Simulation summary

Crystal; Symmetry; System; Theory; Remark; Result
Ir3MnLa2Si4; P-4m2; neutral iridium-site vacancy (4-fold site), 30-atom cell; MS1; -; "density of states N(E) averaged over approximately E_F ± 0.4 eV 0.571 states/eV per atom; spin polarisation in the vicinity of the Fermi level -2.69 %; total magnetization of the cell 10.6 μB; largest atomic spin magnetic moment 3.627 μB"
Gd2C3; I-43d; -; HSE06 hybrid DFT; -; "density of states N(E) averaged over approximately E_F ± 0.4 eV 0.287 states/eV per atom; spin polarisation in the vicinity of the Fermi level -28.17 %; largest atomic spin magnetic moment 7.018 μB"
In3Se4; R-3m; iron-on-indium substitution (3-fold site), 1 in 12; DFT-LDA; -; "density of states N(E) averaged over approximately E_F ± 0.4 eV 0.275 states/eV per atom; spin polarisation in the vicinity of the Fermi level -39.48 %; total magnetization of the cell 3.938 μB; largest atomic spin magnetic moment 3.140 μB"
Cu3SbTe4; Pmn21; molybdenum-on-antimony substitution, 1 in 4; HSE06 hybrid DFT; -; density of states N(E) averaged over approximately E_F ± 0.4 eV 0.246 states/eV per atom
ordered Sn0.375Si0.125Ge0.5; Cm; neutral germanium-site vacancy (site 1 of 8), 48-atom cell; r2SCAN+SOC; doubtful: a label or description may not fit the structure that was computed; density of states N(E) averaged over approximately E_F ± 0.4 eV 0.159 states/eV per atom
Ir2PtNiAl4; P4mm; neutral Al vacancy (next to 6 Al, 4 Ir and 4 Pt), 32-atom cell; HSE06 hybrid DFT; -; density of states N(E) averaged over approximately E_F ± 0.4 eV 0.246 states/eV per atom
SnRh3; P63/mmc; neutral tin antisite on the rhodium site, 24-atom cell; r2SCAN meta-GGA; -; density of states N(E) averaged over approximately E_F ± 0.4 eV 0.748 states/eV per atom
GaPd2La5; Fmmm; -; HISS; -; density of states N(E) averaged over approximately E_F ± 0.4 eV 0.786 states/eV per atom
TiMoS2Te2; P-6m2; -; DFT-LDA; -; "density of states N(E) averaged over approximately E_F ± 0.4 eV 0.565 states/eV per atom; largest atomic spin magnetic moment 0.000 μB"
Nb2NiS4Se2; C2/m; -; DFT-LDA; -; density of states N(E) averaged over approximately E_F ± 0.4 eV 0.210 states/eV per atom
Sr2MgAu4Si3; P-4m2; Ga substituting for Si (4-fold site), 1 in 12; r2SCAN+rVV10; -; density of states N(E) averaged over approximately E_F ± 0.4 eV 0.378 states/eV per atom
GaIr2Ti; P4/mmm; -; r2SCAN+SOC; -; density of states N(E) averaged over approximately E_F ± 0.4 eV 0.482 states/eV per atom